Calculated properties

Within r²SCAN, La5Sc4Ag4 in I4/m is found to have an electrons per atom (filled shells, La 5d) of 2.4, a band centre from the Fermi level (filled shells, La 5d) of -1.22 eV, an electrons per atom (filled shells, La 4f) of 0.1, a band centre from the Fermi level (filled shells, La 4f) of -1.14 eV, an electrons per atom (filled shells, Sc 3d) of 1.8 and a band centre from the Fermi level (filled shells, Sc 3d) of -1.02 eV. Within r2SCAN+U, PaCrCd4O8 in #160 is found to have an electrons per atom (filled shells, Cd 4d) of 9.9, a band centre from the valence band top (filled shells, Cd 4d) of -6.89 eV, an electrons per atom (filled shells, Cr 3d) of 4.0, a band centre from the valence band top (filled shells, Cr 3d) of -1.89 eV, an electrons per atom (filled shells, Pa 6d) of 1.7 and a band centre from the valence band top (filled shells, Pa 6d) of -4.14 eV. Within r2SCAN+U, Np3AcTl4O12 in #12 is found to have an electrons per atom (filled shells, Tl 6s) of 1.8, a band centre from the valence band top (filled shells, Tl 6s) of -3.55 eV, an electrons per atom (filled shells, Tl 6p) of 0.5, a band centre from the valence band top (filled shells, Tl 6p) of -3.07 eV, an electrons per atom (filled shells, Ac 6d) of 1.2 and a band centre from the valence band top (filled shells, Ac 6d) of -4.19 eV. BaCaBiBr in R-3m was studied in r2SCAN+rVV10, where its electrons per atom (filled shells, Br 4p) equals 5.8 and its band centre from the valence band top (filled shells, Br 4p) equals -3.43 eV. manganese thiochromite in #12 was studied in r²SCAN, where its electrons per atom (filled shells, Mn 3d) equals 5.3, its band centre from the valence band top (filled shells, Mn 3d) equals -3.27 eV, its electrons per atom (filled shells, Cr 3d) equals 4.7, its band centre from the valence band top (filled shells, Cr 3d) equals -2.70 eV, its electrons per atom (filled shells, S 3p) equals 4.8 and its band centre from the valence band top (filled shells, S 3p) equals -3.64 eV. Within r2SCAN+rVV10, C5H8N12O5 in #2 is found to have an electrons per atom (filled shells, N 2p) of 3.2 and a band centre from the valence band top (filled shells, N 2p) of -4.88 eV. Within r²SCAN, SnPtPdSr in #160 is found to have an electrons per atom (filled shells, Sn 5p) of 3.1 and a band centre from the Fermi level (filled shells, Sn 5p) of -3.17 eV. C12H8CdN10S2 in Aea2 was studied in r2SCAN+rVV10, where its electrons per atom (filled shells, H 1s) equals 0.6, its band centre from the valence band top (filled shells, H 1s) equals -6.49 eV, its electrons per atom (filled shells, S 3p) equals 4.3 and its band centre from the valence band top (filled shells, S 3p) equals -1.50 eV. Sc2Co2Ge in C2/c was studied in r²SCAN, where its electrons per atom (filled shells, Sc 3d) equals 1.9, its band centre from the Fermi level (filled shells, Sc 3d) equals -1.98 eV, its electrons per atom (filled shells, Co 3d) equals 7.9, its band centre from the Fermi level (filled shells, Co 3d) equals -1.95 eV, its electrons per atom (filled shells, Ge 4s) equals 1.4 and its band centre from the Fermi level (filled shells, Ge 4s) equals -9.33 eV. YCoGa3 in Pnma was studied in r²SCAN, where its electrons per atom (filled shells, Y 4d) equals 2.1, its band centre from the Fermi level (filled shells, Y 4d) equals -2.40 eV, its electrons per atom (filled shells, Co 3d) equals 8.0, its band centre from the Fermi level (filled shells, Co 3d) equals -1.71 eV, its electrons per atom (filled shells, Ga 4s) equals 1.1 and its band centre from the Fermi level (filled shells, Ga 4s) equals -6.54 eV. Within r²SCAN, BaZnSn in P63/mmc is found to have an electrons per atom (filled shells, Ba 5p) of 6.0, a band centre from the Fermi level (filled shells, Ba 5p) of -13.98 eV, an electrons per atom (filled shells, Zn 3d) of 10, a band centre from the Fermi level (filled shells, Zn 3d) of -7.48 eV, an electrons per atom (filled shells, Sn 5s) of 1.7 and a band centre from the Fermi level (filled shells, Sn 5s) of -7.18 eV. Within r²SCAN, Ag2BF6 in #26 is found to have an electrons per atom (filled shells, Ag 4d) of 9.6, a band centre from the Fermi level (filled shells, Ag 4d) of -2.04 eV, an electrons per atom (filled shells, B 2p) of 0.8, a band centre from the Fermi level (filled shells, B 2p) of -7.12 eV, an electrons per atom (filled shells, F 2p) of 5.6 and a band centre from the Fermi level (filled shells, F 2p) of -4.65 eV. CuNi2Ta in #59 was studied in r²SCAN, where its electrons per atom (filled shells, Ta 5d) equals 4.2, its band centre from the Fermi level (filled shells, Ta 5d) equals -3.28 eV, its electrons per atom (filled shells, Ni 3d) equals 8.8, its band centre from the Fermi level (filled shells, Ni 3d) equals -2.39 eV, its electrons per atom (filled shells, Cu 3d) equals 9.6 and its band centre from the Fermi level (filled shells, Cu 3d) equals -3.75 eV. Cu5RhNi2 in #12 was studied in r²SCAN, where its electrons per atom (filled shells, Ni 3d) equals 8.9, its band centre from the Fermi level (filled shells, Ni 3d) equals -1.47 eV, its electrons per atom (filled shells, Rh 4d) equals 8.5, its band centre from the Fermi level (filled shells, Rh 4d) equals -2.63 eV, its electrons per atom (filled shells, Cu 3d) equals 9.7 and its band centre from the Fermi level (filled shells, Cu 3d) equals -2.88 eV. SnIn3Ba2 in #25 was studied in r²SCAN, where its electrons per atom (filled shells, Sn 5s) equals 1.4, its band centre from the Fermi level (filled shells, Sn 5s) equals -7.59 eV, its electrons per atom (filled shells, Sn 5p) equals 3.3 and its band centre from the Fermi level (filled shells, Sn 5p) equals -2.22 eV. Within r²SCAN, W2Ta2O11 in #5 is found to have an electrons per atom (filled shells, Ta 5d) of 2.3, a band centre from the valence band top (filled shells, Ta 5d) of -3.85 eV, an electrons per atom (filled shells, W 5d) of 3.0, a band centre from the valence band top (filled shells, W 5d) of -4.76 eV, an electrons per atom (filled shells, O 2p) of 4.8 and a band centre from the valence band top (filled shells, O 2p) of -2.89 eV. Within r²SCAN, Hf3Cu4Sn4 in I-42m is found to have an electrons per atom (filled shells, Sn 5p) of 3.1 and a band centre from the Fermi level (filled shells, Sn 5p) of -2.73 eV. FeRhGa2 in P4/mmm was studied in r²SCAN, where its electrons per atom (filled shells, Ga 4p) equals 2.2 and its band centre from the Fermi level (filled shells, Ga 4p) equals -4.50 eV. Within r²SCAN, nickel antimonide sulfide in #31 is found to have an electrons per atom (filled shells, S 3p) of 4.6 and a band centre from the Fermi level (filled shells, S 3p) of -4.50 eV. Sr4CoRuO8 in Cmmm was studied in r2SCAN+U, where its electrons per atom (filled shells, Co 3d) equals 6.8, its band centre from the valence band top (filled shells, Co 3d) equals -5.07 eV, its electrons per atom (filled shells, Ru 4d) equals 5.6, its band centre from the valence band top (filled shells, Ru 4d) equals -4.24 eV, its electrons per atom (filled shells, O 2p) equals 5.2 and its band centre from the valence band top (filled shells, O 2p) equals -2.51 eV. silver zinc iodide in #31 was studied in r2SCAN+rVV10, where its electrons per atom (filled shells, Ag 4d) equals 9.9, its band centre from the valence band top (filled shells, Ag 4d) equals -2.85 eV, its electrons per atom (filled shells, Zn 3d) equals 10, its band centre from the valence band top (filled shells, Zn 3d) equals -6.67 eV, its electrons per atom (filled shells, I 5p) equals 5.5 and its band centre from the valence band top (filled shells, I 5p) equals -2.22 eV. LaFe2Ga3 in Cmcm was studied in r²SCAN, where its electrons per atom (filled shells, La 5d) equals 2.2, its band centre from the Fermi level (filled shells, La 5d) equals -2.41 eV, its electrons per atom (filled shells, La 4f) equals 0.2, its band centre from the Fermi level (filled shells, La 4f) equals -1.61 eV, its electrons per atom (filled shells, Fe 3d) equals 6.7 and its band centre from the Fermi level (filled shells, Fe 3d) equals -2.52 eV. C20H30Cl2MnN8O4 in P-1 was studied in r2SCAN+rVV10, where its electrons per atom (filled shells, N 2p) equals 2.9, its band centre from the valence band top (filled shells, N 2p) equals -7.00 eV, its electrons per atom (filled shells, H 1s) equals 0.6, its band centre from the valence band top (filled shells, H 1s) equals -6.38 eV, its electrons per atom (filled shells, Cl 3p) equals 5.7 and its band centre from the valence band top (filled shells, Cl 3p) equals -2.73 eV. Within r²SCAN, V6NiIr5 in P2/m is found to have an electrons per atom (filled shells, V 3d) of 3.9, a band centre from the Fermi level (filled shells, V 3d) of -2.16 eV, an electrons per atom (filled shells, Ni 3d) of 8.8, a band centre from the Fermi level (filled shells, Ni 3d) of -2.20 eV, an electrons per atom (filled shells, Ir 5d) of 7.9 and a band centre from the Fermi level (filled shells, Ir 5d) of -3.63 eV.